When the reaction O-H* + O-Mg(C5H5)* → (O)2Mg* + CpH (later ligand exchange; following O-H* + MgCp2 → O-Mg(C5H5)* + CpH; the grafted Mg is bonded to one O and one OH of the surface) on amorphous InGaZnO4 with 6.9 OH/nm² (slab model with a 1.16 nm² lateral cell) is calculated with r2SCAN+rVV10 (remark: may be largely strain; one patch of a glass that a learned potential made), the length of the new Mg-O bond in the product is 1.87 Å.
We ran DFT-HSE06 on Ca on Si's site in 4H-SiC (space group P63mc) (in its lowest form at each charge) (remark: the spin is unsure; not checked against measurements) and found that its relaxation volume (charge 0) is 13.4 Å³, its slope of the formation energy with tensile biaxial strain in the (001) plane (charge 0) is -385 meV/% and its slope of the formation energy with tensile strain under uniaxial stress along [100] (charge 0) is -152 meV/%.
We ran r2SCAN+rVV10 on the reaction MoF6 → MoF5* + F* at a full inhibitor layer of (dimethylamino)trimethylsilane (bound by SiMe3(NMe2) + H* → SiC3H9* + C2H7N; 2.8 per nm²), less one molecule per cell, on amorphous SiO2 with 4.1 OH/nm² (1.45 nm² of surface per supercell) (remark: an unconfirmed saddle; one patch of a glass that a learned potential made; the slab has a lower form) and found that its Bader charge of the reacting Si atom at the transition state is 3.36 e, its Bader charge of the reacting O atom at the transition state is -1.35 e, its Bader charge of the reacting Mo atom at the transition state is 3.16 e and its Bader charge of the reacting F atom at the transition state is -0.83 e.
We ran RPBE on r2SCAN geometries on Mn migration by the vacancy mechanism in HfN (space group Fm-3m) (on Hf's site, paired with a vacancy of Hf) (remark: the same calculation in r2SCAN missed its lab check) and found that its activation energy of diffusion at a fixed vacancy concentration is 3.15 eV.
When the Si-terminated fluorite CoSi2(111) / 7 atomic planes of Ta-terminated rock-salt TaN(111) / Si-terminated fluorite CoSi2(111) junction (bottom layer first, near-coincidence cell with 9, 13 and 9 surface unit cells, strain no more than 0.4%, twist angles between neighbouring crystals' close-packed directions θ1 = 14°, θ2 = 14°, parallel lead orientations (no twin)) is calculated with DFT-r2SCAN (remark: an idealized interface; a lower structure may exist), the interlayer spacing (between the TaN and the upper CoSi2) is 1.97 Å, the shortest N-Si distance (between the TaN and the upper CoSi2) is 3.23 Å, the shortest N-Co distance (between the TaN and the upper CoSi2) is 3.32 Å, the shortest Ta-Si distance (between the TaN and the upper CoSi2) is 2.43 Å and the shortest Ta-Co distance (between the TaN and the upper CoSi2) is 2.70 Å.
When the reaction Al(C2H5)* + F* + C2H6(g) → Al(C2H5)2* + HF(g) at a top Al atom (originally bonded to 3 F and 3 O) on fluorinated α-Al2O3(0001), with 10.2 F per nm² (in a rebuilt form of the surface, 1.37 nm² cell) is calculated with RPBE//r2SCAN+rVV10 (remark: not checked against measurements; a state may be metastable; the starting site has a lower form; the surface has many rebuilt forms, and lower ones may exist), the reaction energy of the ligand's uptake is 3.09 eV.
We ran RPBE at r2SCAN's lattice on the H_i–Si_As pair in GaAs (gallium arsenide) (charge 0, nearly C3v symmetry, local vibrational mode: the highest of 6, mainly a stretch of Si-H) (remark: rough, as the stretch pulls hard on its neighbours) and found that its harmonic wavenumber (64-site cell, one k-point) is 2046 cm-1.
We ran HSE06 on r2SCAN geometries on an O atom (bonded to 1 In and 2 Ga; 2.86 Å from the defect) at an O vacancy (charge 0; the missing O was bonded to 1 In and 3 Ga; nearest metals In at 1.5 Å, Ga at 1.6 Å, Ga at 2.7 Å, Ga at 2.7 Å and Ga at 3.1 Å) in amorphous In-Ga-O with In:Ga = 1:1 (remark: such values missed their lab check; a learned potential made the glass; includes a lasting rearrangement of the glass; the sign means little, as η is near 1) and found that its quadrupole coupling C_Q of ¹⁷O is 5.27 MHz.
We ran ωB97M-V//ωB97X-D3(BJ) on the gas-phase dissociation GaMe2(OCH2CF3) → GaMe2 + OCH2CF3 (remark: not checked against measurements) and found that its bond dissociation energy at 0 K is 4.29 eV.
We ran DFT-r2SCAN on substitutional N on the O site in amorphous In-Zn-O (In:Zn = 1:3) (defect of charge 0, N–Zn, N–In and N–In bonds 1.96, 2.09 and 2.14 Å long, respectively) (remark: a learned potential made the glass) and found that its Bader charge of that N is -1.09 e.
We ran PBEsol on r2SCAN geometries on Hf_Al in tetragonal TiAl3 (titanium trialuminide) (space group No. 139) (most favorable crystallographically distinct site) (remark: not checked against measurements) and found that its solution energy (against bulk Hf and bulk Al) is 0.51 eV.
When a Zn atom (bonded to 4 O and 1 H; to 4 O without the defect; 1.92 Å from the defect) at interstitial H (charge -1; as H on metal; nearest metals Zn at 1.7 Å, Zn at 1.8 Å, Zn at 1.9 Å, Ga at 3.1 Å and Ga at 3.5 Å) in amorphous Ga-Zn-O with Ga:Zn = 2:1 is calculated with HSE06 on r2SCAN geometries (remark: such values missed their lab check; a learned potential made the glass; usually not the lowest form at this charge; includes a lasting rearrangement of the glass), the quadrupole coupling C_Q of ⁶⁷Zn is -19.2 MHz.
We ran RPBE//rev-vdW-DF2 on the reaction Ta((CH3)3CN)* → Ta* + (CH3)3CN* on N-terminated ε-TaN(10-11) (remark: no saddle, and the path may rise further) and found that its energy of the proposed path's top above the adsorbed reactant is 1.04 eV.
When Mo_4 on β-Mo2N-structured tetragonal W2N(001), bare surface is calculated with DFT-PBEsol (remark: the surface is metastable, as it has a lower form; the same calculation in r2SCAN+rVV10 missed its lab check; reactions weren't searched for, so a lower one may exist), the energy of a form that breaks surface bonds, relative to the lowest intact form is -1.96 eV.
When the reaction Mo(CH2CHCHCH2)3(g) + 8 O2(g) → Mo(s) + CH2CHCHCH2(g) + 8 CO2(g) + 6 H2(g) is calculated with CCSD(T) with measured sublimation enthalpies, the reaction enthalpy at 298 K is -35.30 eV.
We ran ωB97M-V//ωB97X-D3(BJ) on the gas-phase dissociation MoCl(NCMe)2⁻ (rearranged) → MoCl(NCMe)⁻ + MeCN (NCMe: acetonitrile) (remark: not checked against measurements; spin-contaminated) and found that its dissociation energy at 0 K is 1.53 eV.
When the reaction Si-Si + H2O → Si-OH + H-Si of one molecule with one Si-Si bond in amorphous SiO_x (x = 1.75) in a supercell of composition Si40O70 (at one 2.29 Å bond picked for a low transition state and as typical, with the attacked Si bonded to 3 O and 1 Si, and the leaving Si to 3 O and 1 Si at angles of 100°, 109° and 120° to the bond) is calculated with r2SCAN+rVV10 (remark: the glass is a bond-switching model; other bonds change too), the zero-point correction to the transition-state energy (relative to the free gas and the empty glass) is -0.02 eV.
We ran DFT-HSE06 on vacant O site in amorphous In–Ga–Zn oxide (In:Ga:Zn = 1:2:1) (mean over 4 sites with 1 In + 2 Ga + 1 Zn around the O site, Fermi level at the conduction band minimum, against ½O2) (remark: a learned potential made the glass; not checked against measurements) and found that its formation energy (charge 0) is 3.56 eV.
We ran DFT-r2SCAN on a freestanding 1.82-nm-thick (110)-oriented thin film of cubic NiAl (nickel monoaluminide) (space group No. 221) (slab of 9 atomic layers, ordered N adlayer (8.6 atoms/nm²) on the top surface) (remark: not checked against measurements; the adsorbed layer is unstable against desorbing as molecules) and found that its adsorption energy per N atom (against ½ N2, negative if bound, without zero-point energy) is 0.35 eV.
We ran r2SCAN+rVV10//rev-vdW-DF2 on a (211) slab of cubic Mo3Si (trimolybdenum silicide) (space group No. 223) (outer planes as cut: Mo2/Mo2/Mo2Si2/Mo2 at depths of 0.0/1.0/1.5/2.0 Å) (remark: not checked against measurements) and found that its surface energy (at mid-range chemical potentials) is 3.60 J/m2.
We ran DFT-r2SCAN on Cl at the coincidence interface of Ir(111) with Ti(0001) (one solute atom per 1.02 nm², matched at 16:13 surface cells, rotated by 13.9°, Ti strained by 2.7% and 2.7%) (remark: this method missed its lab check; an idealized interface, with no sites tried inside the Ti; the interface's composition is only metastable; a lower structure may exist; a lower, rearranged form isn't counted; the conductor would break within itself first) and found that its Rice-Wang change in the work of separation per solute atom (negative if embrittling) (solute on the Ir fracture surface) is -4.14 eV and its change in the work of separation per area (solute on the Ir fracture surface) is -0.65 J/m².
When the reaction W(CH3)6(g) + 2 SiH3N(CH3)2(g) → WSi2(s) + 2 CH3NCH2(g) + 4 H2(g) + 6 CH3(g) is calculated with RPBE//rev-vdW-DF2 (remark: this method missed its lab check, putting depositions too far uphill), the electronic reaction energy is 7.88 eV, the reaction free energy with each gas at 1 bar (200 °C) is 0.87 eV, the reaction free energy with each gas at 1 bar (300 °C) is -0.37 eV and the reaction free energy with each gas at 1 bar (400 °C) is -1.61 eV.
We ran PBEsol ΔSCF on r2SCAN+rVV10 geometries on a Hf atom (in C2H10HfN3; bonded to 3 N, and to 3 N of the surface) of the adsorbed product of the step N-Hf(NH2)(NMe2)2* + NH3 → N-Hf(NH2)2(NMe2)* + HNMe2 (earlier: Hf(NMe2)4 binds at N-H and loses NMe2 as HNMe2, then NH3 replaces the grafted group's NMe2 with NH2, releasing HNMe2) on β-Si3N4(0001) termination carrying 6.0 NH2 + 6.0 NH per nm² (adsorbate coverage of 0.67 per nm²) (remark: not checked against measurements; the product may have lower forms; less sure for a transition metal in a compound) and found that its core-level Hf 4f7/2 binding-energy shift (relative to Hf bonded to 4 N in gaseous Hf(NMe2)4) is -1.03 eV.
We ran DFT-r2SCAN on Be-doped GaAs (F-43m, 6.9×10²⁰ cm⁻³, 3.12% of Ga sites substituted) (neutral dopants in a periodic supercell, undoped r2SCAN lattice parameters, without SOC) (remark: the same calculation in HSE06 missed its lab check) and found that its calculated change in the band gap on doping (between the host-like band edges) is 0.030 eV.